Calculations on TlPbSbBr6 [P312] with PBEsol yield an E_f of -0.89 eV/atom. With HSE06, we obtain for tetragonal Pt5Ni [P4/mmm] (FM ordering) (remark: doubtful) a net magnetic moment μ of 0.58 Bohr magnetons per atom.